Simulation summary

Q: What does r2SCAN meta-GGA give for an O vacancy near the SiO2/Si0.5Ge0.5(001) interface, Si0.5Ge0.5 coherently strained to Si (0.9 Å into the Si0.5Ge0.5 from interface 1, total charge 0, reaction: among the atoms of Si-Si + NH3, a step that breaks N-H and forms Si-H) (remark: one path at one site in one model; a more direct path may be much lower; only H's modes are counted; not checked against measurements)?
A: The zero-point vibrational energy (ZPVE) correction to the forward barrier height, with H is -0.194 eV, the ZPE correction to the forward barrier (D) is -0.137 eV, the change in reverse barrier height due to zero-point energy, H case is -0.067 eV, the zero-point vibrational energy correction to the reverse activation barrier, deuterium isotope is -0.047 eV, the zero-point vibrational energy (ZPVE) correction to the energy of reaction, with H is -0.128 eV and the reaction ZPE change, products minus reactants, with D is -0.090 eV.